Simulation summary

r2SCAN run on La6Ag5Al (Cmmm) finished: mean atomic volume = 27.8 A^3/atom